Calculated properties

## LaScO2Te (Cmcm)
r2SCAN meta-GGA results
electron mass (along b): 1.8 m_e
electron mass (along c): 2.9 m_e
electron mass (along a): 3.5 m_e

## monoclinic AgCdAsTe₃ (Cc)
r2SCAN+rVV10 results
mean Bader charge (Ag): 0.16 e
mean Bader charge (Cd): 0.59 e
mean Bader charge (As): 0.10 e
mean Bader charge (Te): -0.28 e